•Si≡C_3 centre near the polar-face 4H-SiC/SiO$_{2}$ interface, 0.8 Å into the 4H-SiC from interface 1, the Si face, (0001), of 4H-SiC against SiO2, total charge 0, reaction: Si-Cl + H2O → Si-OH + HCl by r2SCAN meta-GGA (remark: one path at one site in one model; an end point may not be fully relaxed; the path dips below its end; not checked against measurements) → reverse energy barrier 1.80 eV, reaction energy, ΔE -0.28 eV
orthorhombic Ni$_{5}$Al$_{3}$ (No. 65), aluminum vacancy (VAl), cell chosen so that a < b by r2SCAN + transition-state theory with r2SCAN vibrations (remark: this method missed its lab check on diffusion in compounds) → log10(D$_{defect}$,c / cm² s⁻¹) at 300 °C -14.3